Simulation summary

Calculations on ordered Sb2Se0.75S2.25 [P-1, #2] with r2SCAN and r2SCAN+rVV10 yield a low-frequency dielectric constant of 66.8.
With r2SCAN and r2SCAN+rVV10, we obtain for CdMgSeS [R3m, #160] a low-frequency dielectric constant of 7.8.